We ran DFT-LDA on YLa3O6 [Cm, no. 8] and found that its average electron effective mass is 1.20 m₀. When a neutral Se-on-Te antisite in SrLaAgSeTe2 [Cmcm] (36-atom cell) is calculated with HSE, the calculated largest spacing between adjacent energy levels near the Fermi level is 1.714 eV and the calculated gap between the highest occupied and lowest unoccupied levels is 1.714 eV. We ran MACE-MPA-0 (machine-learned potential) on Sc5MnCu4 [P4/mmm] and found that its B_0 is 67 GPa. We ran r²SCAN on ZnCuNiRh [F-43m, no. 216] and found that its volume per atom is 12 Å³ per atom. When Cs4IrS4 [C2/m] is calculated with HSE (remark: not the ground state; doubtful: it includes the strain energy of another functional's geometry), the formation enthalpy is -0.8 eV atom⁻¹. We ran r2SCAN+SOC on a neutral vacancy on the Nb sublattice (site 2 of 5) in SnVNb14 [P4/mmm, no. 123] (32-atom cell) and found that its density of states N(E) averaged over approximately E_F ± 0.4 eV is 1.044 states/eV per atom. When the (100) PtZnCaGe2 surface [I-4m2, no. 119] (6.2 Å film) is calculated with BEEF-vdW (remark: doubtful: it includes the strain energy of another functional's geometry), the surface energy is 0.9 J/m^2. We ran MEAM (force field) on VPd7 [I4/mmm] and found that its B_0 is 208 GPa.